Computed values

clean ruthenium (0001) surface, reaction [I]* + HfCl4 → Cl* + [I]HfCl3 at a full inhibitor layer of iodoethane (bound by EtI → C2H4* + I* + ½ H2; 2.5 per nm²), slab cell with a surface area of 1.57 nm² / r2SCAN+rVV10 (remark: not checked against measurements) / reaction energy between isolated reactants and isolated products: 1.44 eV
CH3CH(CH3)OH adsorbed on C54-TiSi2(111) with Si termination / detailed balance with unit sticking on optB88-vdW//rev-vdW-DF2 (remark: the same calculation in rev-vdW-DF2 missed its lab check on binding energies) / log10 of the rate constant for desorption in s⁻¹ at 200 °C: 10.3 / log10 of the rate constant for desorption in s⁻¹ at 300 °C: 11.3 / log10 of the rate constant for desorption in s⁻¹ at 400 °C: 11.9
InGaZnO4 (amorphous, bare surface), surface Zn atom (bonded to 3 O, and to O of the adsorbate; 1.6 Å below the adsorbate-free surface's top heavy atom) beside intact adsorbed CoCp(CO)2, coverage 0.86 × 10¹⁴ cm⁻² / r2SCAN ΔSCF on r2SCAN+rVV10 geometries (remark: its lab check passed, but had no case like this; one small patch, and a learned potential made the glass; its calibration, in a metal, may not carry over; a bond of the surface opens) / Zn 2p3/2 BE (vs. E_vac of the adsorbate-free surface, one-point calibration to experiment): 1027.37 eV
non-crystalline TiO2 with 4.1 surface OH groups per square nanometer, reaction aniline → aniline* (which only swaps a proton with the surface), slab cell with a surface area of 1.46 nm² / r2SCAN+rVV10 (remark: one patch of a glass that a learned potential made; other bonds change too; the step only swaps a proton, and leaves the molecule whole) / final-state (FS) bond length of the new H–O bond: 0.96 angstrom / final-state (FS) bond length of the new N–Ti bond: 2.27 angstrom
Ni(CH2CHCH2)Cp adsorbed on Si-terminated NiSi2(111) / rev-vdW-DF2 / change in zero-point energy upon adsorption: 0.02 eV / net Bader charge of the adsorbate: -0.64 e / work function change upon adsorption at one adsorbate per 1.15 nm²: -0.74 eV / largest harmonic frequency of the adsorbed species: 3151 cm⁻¹
gaseous RuH3, name: ruthenium trihydride / r2SCAN-D4//ωB97X-D3(BJ) (remark: not checked against measurements) / ionisation energy (vertical): 8.85 eV / adiabatic IP (cation undergoes rearrangement): 7.98 eV / electron affinity at the fixed neutral geometry: 0.91 eV
Cl⁻ + NCl⁺ ion-pair channel of gas-phase NCl2 under electron impact / ωB97M-V//ωB97X-D3(BJ) (remark: not checked against measurements) / thermochemical threshold Eth(0 K): 9.19 eV
porous organosilica glass (SiCOH) with Me/Si = 2/3 (simulation cell: Si27C18O45H54), reaction Si-O + H2O → Si-OH + H-O of one molecule with one Si-O bond, local geometry of one site selected for a low transition state: Si–O 1.61 Å, Si–O–Si 133°, 4 O nearest neighbours at the attacked Si, 2 Si at the leaving O / r2SCAN+rVV10 (remark: barely checked against measurements; the glass is a bond-switching model; probably about 0.2 eV too low, to judge by coupled cluster on molecules) / TS energy (relative to the isolated molecule and bare glass): 0.94 eV / barrier height from the molecule's lowest-energy configuration adjacent to the bond: 1.35 eV
CH3NCH2 adsorbed on Al/Sc-terminated Al3Sc(111) / r2SCAN+rVV10//rev-vdW-DF2 (remark: the same calculation in rev-vdW-DF2 missed its lab check on binding energies) / Gibbs adsorption energy within the harmonic approximation at 200 °C and 10 Pa: -0.88 eV / Gibbs adsorption energy within the harmonic approximation at 300 °C and 10 Pa: -0.61 eV / Gibbs adsorption energy within the harmonic approximation at 400 °C and 10 Pa: -0.34 eV
amorphous Si2N2O with 1.7 NH2, 3.4 OH and 3.4 NH per nm², reaction O-H* + RuO4 → O-RuO3(OH)*, 1.18 nm² cell / optB88-vdW//r2SCAN+rVV10 (remark: r2SCAN+rVV10 missed its lab check on barriers; its edge-sharing tetrahedra may be unusually reactive; one patch of a glass that a learned potential made; the slab has a lower form) / ETS − E(separated reactants): 0.46 eV
Se–Kr pair (neutral atoms, isolated), for the lowest-energy unrestricted determinant found / scalar-relativistic r2SCAN / net number of unpaired electrons at 3.5 Å: 2
adsorbate-free Rh(111), C atom (bonded to 3 H and C; C-C 1.50 Å) of intact adsorbed acetylacetone (enol), coverage 1.01 × 10¹⁴ cm⁻² / PBEsol ΔSCF on r2SCAN+rVV10 geometries (remark: its lab check passed, but had no case like this) / binding energy of the C 1s photoemission line (zero at the Fermi level, calibrated using one measured line): 284.40 eV